Calculated properties

## loss of one F atom from adsorbed CH₃F to the Al/Ir-terminated IrAl(110) surface, leaving CH₃* and F*
optB88-vdW//rev-vdW-DF2 results
remark: the same calculation in rev-vdW-DF2 missed its lab check
activation energy from the adsorbed reactant: 0.86 eV
E_TS − E(gas-phase reactant): 0.51 eV

## otherwise H-covered Si(110), reaction SiHCl3(g) → SiHCl2* + Cl* (dissociative adsorption; SiHCl2 goes to the Ge atom and Cl to the Si atom) at two bonded surface atoms (bare Si and bare Ge), 1.25 nm² cell
rev-vdW-DF2//r2SCAN+rVV10 results
remark: not checked against measurements
adsorption energy prior to reaction, negative for binding: -0.36 eV
reaction energy ΔE, separated reactants → product: -1.87 eV

## *BH₂OC(CF₃)(CHC(CF₃)(O)) dissociation to *hfac + *BH₂ on Rh(111), hfac: hexafluoroacetylacetonate
harmonic transition-state theory on optB88-vdW//rev-vdW-DF2 results
remark: the same calculation in rev-vdW-DF2 missed its lab check on barriers; the barrier may be far too high, as the path may not begin at the reactant's lowest pose
log10 k_b (s⁻¹ per site, unit coverages) at 300 °C: 7.9
log10 of the reactive sticking probability at 300 °C: 0.0

## the gas-phase reaction Ga(OiPr) → GaH + Me2CO
r2SCAN-D4//PBE0-D3(BJ) results
remark: not checked against measurements
reaction enthalpy at 298 K: 186.3 kJ/mol